DFT results

RPBE run on interstitial H at the (112)[1-10] symmetric tilt grain boundary in C11b MoSi2, 1.22 solute atoms per nm² (remark: not checked against measurements) finished: E_seg (best site, relative to the matching site in bulk MoSi₂, negative if bound) = -0.90 eV